WO3 (P4/nmm), neutral O vacancy (next to 2 W), 32-atom cell, W-rich by r2SCAN meta-GGA -> formation energy 0.97 eV
Fe₂Ni₃, thin film exposing the (100) face, film thickness ~7 Å, {211}-oriented with respect to the parent cubic axes by DFT (PBEsol) -> net magnetic moment 1.50 μB per atom
Y2ScAlO6 (R3), neutral O vacancy (next to 1 Al, 1 Sc and 2 Y), 40-atom cell by r2SCAN meta-GGA -> mean outward shift of the defect site's first shell of neighbours 0.007 Å, largest shift of a host atom 0.057 Å
orthorhombic Ta₅Ge₃ (Fmmm, No. 69), neutral Ta vacancy defect (Vac_Ta) (11-fold site), supercell of 32 atoms by r2SCAN meta-GGA -> mean outward shift of the defect site's first shell of neighbours -0.051 Å, largest shift of a host atom 0.299 Å
tetragonal MnFe₂Co (1 1 0) (P4mm, No. 99), thickness t = 5.9 Å by MEAM (force field) -> surface energy 2.05 J/m²
rhombohedral ordered Ga₀.₅Al₀.₅P₀.₅Sb₀.₅ (112̄0) (R3m, No. 160), thickness t = 4.2 Å by DFT-LDA -> ionization potential 5.45 eV
monoclinic ordered Zr₀.₅Ti₀.₅S₃ (Pm, No. 6) by DFT-LDA -> volume 18.4 Å³ per atom
wurtzite AlAs (112̄0) (P6₃mc, No. 186), thickness t = 10.0 Å by DFT (PBEsol) -> ionization potential 5.47 eV [measured: AlAs (F-43m): ionisation energy = 6 eV]